First-principles data

C2H5 adsorbed on Mo(110) precovered with 1.1 PhMe per nm², 1.75 nm² cell / optB88-vdW//rev-vdW-DF2 (remark: the same calculation in rev-vdW-DF2 missed its lab check on clean surfaces; the clean surface's cell may differ in width) / ΔE_ads relative to the clean surface (positive = weaker adsorption): 0.08 eV